When monoclinic NbTeBr3 in P2/c is calculated with r2SCAN, the calculated maximum gap around the Fermi energy is 0.871 eV and the calculated ε(lowest unoccupied) − ε(highest occupied) is 0.871 eV.
When the (101) surface of PdIn4 in P4/nbm (6.4 Å film) is calculated with r2SCAN, the work function is 4.2 eV.
We ran HSE03 on the (010) surface plane of monoclinic Fe2Co2Al7 intermetallic in C2/m (film 7.4 angstroms in thickness) and found that its magnetic moment per atom is 0.6 μ_B/atom.
We ran optB88-vdW on the (101) surface plane of tetragonal hafnium germanide (Hf2Ge) in I4/mcm (film 10.2 angstroms in thickness) and found that its density of states within about 0.2 eV of the Fermi energy is 0.664 states/eV per atom.
We ran PBEsol on a neutral missing Sn atom in monoclinic Sr3Au2Sn2 intermetallic in C2/m (supercell of 28 atoms) and found that its density of states within about 0.4 eV of the Fermi energy is 0.527 states/eV per atom.
We ran PBEsol on tetragonal manganese silver tin selenide (Mn2AgSnSe4) in I-42m and found that its unit cell dimension a is 5.859 Å and its c-axis length is 11.86 Å.
When a monoclinic Pb4Se3Te(001) slab in P21/m (film 10.1 angstroms in thickness) is calculated with PBEsol, the surface energy per unit area is 0.4 J/m2.
We ran r2SCAN on tetragonal Ba2CaPd3Bi4 intermetallic in P-4m2 and found that its density of states within about 0.4 eV of the Fermi energy is 0.454 states/eV per atom.
When a neutral S vacancy (site 2 of 3) in ZrSnS3Te in P3m1 (24-atom cell) is calculated with r²SCAN+D3(BJ), the average outward breathing displacement of the defect's nearest neighbours is 0.033 Å and the maximum atomic displacement in the host lattice is 0.652 Å.
When a neutral missing Rh atom in tetragonal LaRh2B2N in I4/mmm (supercell of 30 atoms) is calculated with r²SCAN+SOC, the density of states within about 0.4 eV of the Fermi energy is 0.238 states/eV per atom.
We ran r2SCAN on tetragonal indium bismuth telluride (In4BiTe3) in I4/mmm and found that its unit cell dimension a is 6.254 Å and its c-axis length is 12.39 Å.
When the (110) surface plane of cubic NbCo2Cu intermetallic in Fm-3m (film 8.2 angstroms in thickness) is calculated with vdW-DF2, the work function is 4.4 eV.
We ran PBEsol on a thin film exposing the (10-10) face of Ca2YGa6 intermetallic (thickness ≈ 13 Å, indexed as {11-20} in the underlying hexagonal cell, Sr substituted for the outermost Ca) and found that its ⟨dNN⟩ is 2.724 Å, its distance between the outermost atomic planes is 11.63 Å and its separation between a replacement atom and the closest atom in the rest of the thin film is 3.172 Å.
We ran PBEsol on a substitutional Fe impurity at the Ni site in tetragonal gadolinium nickel oxide (GdNi2O4) in I41/a (1-in-8 replacement) and found that its unit cell dimension a is 5.580 Å, its c-axis length is 9.524 Å, its mean dopant–neighbour distance over the 4 closest atoms is 1.835 Å and its ΔV/V (per-atom volumes) is 0.354 %.
We ran LDA on VPd12 in Im-3 and found that its density of states within about 0.4 eV of the Fermi energy is 1.272 states/eV per atom.
We ran MS0 on AuCu3 in Pmmm and found that its density of states within about 0.2 eV of the Fermi energy is 0.297 states/eV per atom and its average Fermi velocity is 9.353 10⁵ m/s.